Simulation summary

Q: What does HSE06 give for the Al_Ga-Ca_Ga associate in GaN (charge +1, spin 1, about C1 symmetry, nucleus: Ca with 4 N at 2.19 to 2.27 Å, part of the defect, 2.27 Å from the atom with the most spin) (remark: the isotropic part lacks core polarization)?
A: The a_iso for calcium-43 is -17.2 MHz and the anisotropic ⁴³Ca hyperfine constant b (A∥ = a + 2b) is 2.98 MHz.

Task: estimate the PBEsol on HSE06 geometries result for the Ca_Al-Ga_Al associate in alpha-Al2O3 (space group No. 167) (charge 0, spin 1/2, about C1 symmetry, nucleus: Ca with 6 O at 2.08 to 2.32 Å, part of the defect, 4.13 Å from the atom with the most spin) (remark: the isotropic part lacks core polarization).
Answer: a_iso for calcium-43 -3.54 MHz and anisotropic ⁴³Ca hyperfine constant b (A∥ = a + 2b) -3.77 MHz

Task: estimate the DD-PBE0 on HSE06 geometries result for Ca on Ga's site next to Cl on O's site in β-Ga2O3 (space group C2/m) (charge +2, spin 1, on the Ga site with 4 O at a mean 1.84 Å and the O site with 3 Ga at a mean 1.91 Å, about C1 symmetry, nucleus: Ca with 6 O at 2.11 to 2.58 Å and 1 Cl at 2.60 Å, part of the defect, 2.18 Å from the atom with the most spin) (remark: the isotropic part lacks core polarization).
Answer: a_iso for calcium-43 -4.22 MHz and anisotropic ⁴³Ca hyperfine constant b (A∥ = a + 2b) -1.53 MHz

Task: estimate the r2SCAN on HSE06 geometries result for the Ca_Zr-Ta_Zr associate in monoclinic ZrO2 (space group No. 14) (charge 0, spin 1/2, about C1 symmetry, nucleus: Ca with 7 O at 2.25 to 2.41 Å, part of the defect, 2.28 Å from the atom with the most spin) (remark: this charge is never the stable one; the isotropic part lacks core polarization).
Answer: a_iso for calcium-43 3.04 MHz and anisotropic ⁴³Ca hyperfine constant b (A∥ = a + 2b) -0.17 MHz

Q: What does DD-PBE0 on HSE06 geometries give for B on Al's site next to Ca on Al's site in wurtzite AlN (space group P63mc) (charge +1, spin 1, about C1 symmetry, nucleus: Ca with 5 N at 2.18 to 2.92 Å, part of the defect, 2.92 Å from the atom with the most spin) (remark: the isotropic part lacks core polarization)?
A: The a_iso for calcium-43 is -8.67 MHz and the anisotropic ⁴³Ca hyperfine constant b (A∥ = a + 2b) is -3.36 MHz.

Task: estimate the PBEsol on HSE06 geometries result for Ca on Si's site in 4H-SiC (space group P63mc) (4H polytype, charge 0, spin 1, on the quasi-cubic site of Si, about Cs symmetry, nucleus: Ca with 5 C at 2.23 to 2.89 Å, part of the defect, 2.24 Å from the atom with the most spin) (remark: rough, as it's sensitive to the k-mesh; the isotropic part lacks core polarization).
Answer: a_iso for calcium-43 0.58 MHz and anisotropic ⁴³Ca hyperfine constant b (A∥ = a + 2b) 3.89 MHz

Q: What does DD-PBE0 on HSE06 geometries give for the Ca_Hf-Nb_Hf associate in baddeleyite-type HfO2 (charge 0, spin 1/2, about C1 symmetry, nucleus: Ca with 7 O at 2.21 to 2.40 Å, part of the defect, 2.27 Å from the atom with the most spin) (remark: this charge is never the stable one; the isotropic part lacks core polarization)?
A: The a_iso for calcium-43 is 0.96 MHz and the anisotropic ⁴³Ca hyperfine constant b (A∥ = a + 2b) is -0.49 MHz.

Q: What does PBEsol on HSE06 geometries give for a Ca_Sn center in rutile SnO2 (space group No. 136) (charge -1, spin 1/2, about Cs symmetry, nucleus: Ca with 6 O at 2.19 to 2.37 Å, part of the defect, 2.37 Å from the atom with the most spin) (remark: the isotropic part lacks core polarization)?
A: The a_iso for calcium-43 is 1.67 MHz and the anisotropic ⁴³Ca hyperfine constant b (A∥ = a + 2b) is -0.06 MHz.